DFT results

Task: estimate the PBE result for MgO (-1.5% biaxial strain in the (111) plane).
Answer: strain-induced change in total energy 5.424 meV atom⁻¹ and mean in-plane stress σ∥ (positive = tensile) -6.065 GPa

Q: What does HSEsol give for TaReS₂Te₂ (space group P-6m2, hexagonal)?
A: The calculated band gap is 0.00 eV.